Calculations on Zn₈BS₉ [Cm, #8] (middle dopant pair) with r2SCAN meta-GGA yield a d_min(B–B) of 5.372 Å.